Formula  Symmetry  System  Theory  Result
tetragonal AgGaGeSe4  I-4  -  PET-OMat-S (machine-learned potential)  lowest zone-center optical phonon frequency (negative if imaginary) 45.88 cm^-1
EuOH  R-3m  -4.5% biaxial strain in the (0001) plane  r²SCAN  lowest zone-center optical phonon frequency (negative if imaginary) 101.2 cm^-1
hexagonal Ca3As2P  P-62m  +1.5% uniaxial strain along [0001], other dimensions held  PBEsol  lowest zone-center optical phonon frequency (negative if imaginary) 91.56 cm^-1
monoclinic MnVCo6Si4  C2/m  on the lattice of MnVCo6Ga4  PBEsol  lowest zone-center optical phonon frequency (negative if imaginary) 111.5 cm^-1
Si7C  Amm2  +2.25% shear strain between [100] and [001]  HSE06  lowest zone-center optical phonon frequency (negative if imaginary) 97.79 cm^-1
LaZnGa  Imm2  -  PET-OMat-S (machine-learned potential)  lowest zone-center optical phonon frequency (negative if imaginary) 67.77 cm^-1
rhombohedral ordered MgS0.5Te0.5  R3m  +4.5% biaxial strain in the (0001) plane  r²SCAN  lowest zone-center optical phonon frequency (negative if imaginary) 70.03 cm^-1; average lattice thermal conductivity at 300 K 7.135 W/(m K); lattice thermal conductivity perpendicular to the c axis at 300 K 7.474 W/(m K); phonon thermal conductivity along the c-axis at 300 K 6.457 W/(m K); mean κ_lat of the monoisotopic crystal at T = 300 K 7.419 W/(m K)
orthorhombic Sr3In2SnGe  Imm2  -  r²SCAN  lowest zone-center optical phonon frequency (negative if imaginary) 34.49 cm^-1
trigonal Hf2CoPtGe2  P3m1  -  MACE-MPA-0 (machine-learned potential)  lowest zone-center optical phonon frequency (negative if imaginary) 84.63 cm^-1
SrInN  P4/nmm  -  PBEsol  lowest zone-center optical phonon frequency (negative if imaginary) 87.02 cm^-1
cubic KTO  -  +1.2% shear strain between [001] and [110]  rev-vdW-DF2  lowest zone-center optical phonon frequency (negative if imaginary) 76.57 cm^-1
LaAgCdSb2  P3m1  -  PET-OMat-S+D3(BJ) (machine-learned potential)  lowest zone-center optical phonon frequency (negative if imaginary) 43.76 cm^-1